DFT results

Task: estimate the PET-OMAD-S (machine-learned potential) result for the Pb2HgS3(100) surface (C2/m, #12) (12.0 Å thick).
Answer: surface energy per unit area 0.3 J m⁻²

Q: What does mBEEF give for a thin (0001)-oriented layer of Nb4W3 (approx. thickness: 13 Å, orientation: {111} (parent cubic basis)) (remark: doubtful)?
A: The DOS near E_F (about ±0.2 eV) is 0.753 states/eV per atom.

Task: estimate the PET-OMat-S (machine-learned potential) result for a neutral Al vacancy in LaYGaAl (F-43m) (32-atom cell, from the pure elements).
Answer: formation energy 0.9 eV

Q: What does r2SCAN meta-GGA give for a thin (001)-oriented layer of CaTiF6 (thickness of about 8 Å, with substitution of the outermost F by Br)?
A: The ionization energy is 7.9 eV.

Task: estimate the GGA-PBEsol result for the HgZnSSe(010) surface (Pm, #6) (6.0 Å thick).
Answer: conduction band minimum below the vacuum level 4.2 eV

Task: estimate the vdW-DF-cx result for the neutral V(Nb) defect (site 2 of 2) in Ti4Nb3N7 (C2/m, #12) (42-atom cell, chemical potentials of the pure elements) (remark: doubtful: it includes the strain energy of another functional's geometry).
Answer: formation energy 1.9 eV

Q: What does HSE06 hybrid DFT give for a neutral H interstitial in Hf4BN2 (Cmcm) (42-atom cell) (remark: doubtful: the average over energy may be far from the value at the Fermi level itself, and can even change the other way)?
A: The DOS near E_F (about ±0.4 eV) is 0.242 states/eV per atom.

Task: estimate the GGA-PBEsol result for the Y5PtZn4(110) surface (P4/mmm, #123) (5.0 Å thick).
Answer: DOS near E_F (about ±0.2 eV) 1.236 states/eV per atom

Task: estimate the HSE06 hybrid DFT result for a thin (110)-oriented layer of Pd8In (film thickness ~12 Å, {100}-oriented with respect to the parent cubic axes, Ni in place of the outermost Pd) (remark: doubtful: the run may have ended in a false, metastable or unconverged electronic or spin state).
Answer: DOS near E_F (about ±0.2 eV) 0.349 states/eV per atom, spin polarisation of the electronic states near the Fermi level -4.44 % and maximum local spin moment 1.016 Bohr magnetons

Q: What does GGA-PBEsol give for a thin (11-20)-oriented layer of BaAuSn (around 12 Å in thickness)?
A: The unit-cell edge length a is 4.321 Å, the b lattice parameter is 8.414 Å, the average nearest-neighbor distance is 2.969 Å and the z_max − z_min of the atomic positions is 10.15 Å.

Q: What does MGGAC give for In substituting for Pd in PdNiGe (P4/nmm) (25% In)?
A: The DOS near E_F (about ±0.4 eV) is 0.462 states/eV per atom.

Q: What does MS-B86bl give for Sb substituting for P (3-fold site) in BaP3 (C2/m) (1 in 24) (remark: doubtful: it includes the strain energy of another functional's geometry)?
A: The substitution energy is 0.8 eV.

Q: What does HISS give for the In3Ga2AsSb4(100) surface (Imm2, #44) (8.9 Å thick)?
A: The calculated minimum direct band gap is 1.258 eV.

Q: What does SevenNet-l3i5+D3(BJ) (machine-learned potential) give for Ba4SrAu2O8 (I4/mmm, #139)?
A: The formation enthalpy is -2.0 eV/atom.

Task: estimate the r2SCAN meta-GGA result for the RbAgI2(100) surface (I-4m2, #119) (4.5 Å thick).
Answer: conduction band minimum below the vacuum level 2.6 eV

Q: What does optB88-vdW give for Hf2Sn (Cmcm, #63)?
A: The DOS near E_F (about ±0.4 eV) is 0.643 states/eV per atom.

Task: estimate the GGA-PBEsol result for GaGe2Sb (I-42d, #122).
Answer: DOS near E_F (about ±0.2 eV) 0.034 states/eV per atom

Task: estimate the PET-MAD-S 1.6 (machine-learned potential) result for the (101) surface of Ba3Sr4 (I4/mmm) (9.5 Å film).
Answer: surface energy per unit area 0.4 J m⁻²

Q: What does HSE06 hybrid DFT give for the B-Ta2O5(001) surface (13.4 Å thick)?
A: The ionization energy is 9.5 eV.

Task: estimate the r2SCAN meta-GGA result for the Tc(Re) defect in NiRe2O8 (P-3m1, #164) (site fraction 1/6).
Answer: net spin magnetization integrated over the cell 6 Bohr magnetons and maximum local spin moment 1.702 Bohr magnetons

Task: estimate the HSE06 hybrid DFT result for the Zr(Sc) defect (next to 6 Ga, 2 Mn and 6 Sc) in Sc6MnGa5 (Immm, #71) (site fraction 1/12).
Answer: DOS near E_F (about ±0.4 eV) 0.275 states/eV per atom

Q: What does PET-OMAD-S (machine-learned potential) give for the neutral Ir(La) defect (site 3 of 3) in La7Ir3 (P63mc, #186) (in the lanthanum-rich limit, using a cell of 40 atoms)?
A: The formation energy is 2.6 eV.

Task: estimate the r2SCAN meta-GGA result for Mo2Ni11PdZn2 (I4/mmm, #139).
Answer: theoretical density 9.616 g cm⁻³, average nearest-neighbor distance 2.512 Å, unit-cell edge length a 5.154 Å, unit-cell parameter c 13.97 Å, mean Pd–neighbor distance (12 nearest neighbors) 2.568 Å and mean Ni–neighbor distance (12 nearest neighbors) 2.540 Å

Task: estimate the HSE06 hybrid DFT result for the (11-20) surface of Ir2Co3Ag (P3m1) (6.6 Å film).
Answer: magnetic moment per atom 1.2 Bohr magnetons per atom